At the LAK on r2SCAN geometries level, a Ga atom (bonded to 4 O; 4.00 Å from the defect) at an O vacancy (charge 0; the missing O was bonded to 2 In and 2 Zn; nearest metals Zn at 1.5 Å, Zn at 1.9 Å, In at 1.9 Å, In at 2.4 Å and Ga at 3.5 Å) in amorphous InGaZnO₄ quenched at 270 K/ps (remark: such values missed their lab check; a learned potential made the glass) shows a quadrupole coupling C_Q of ⁷¹Ga of -17.5 MHz.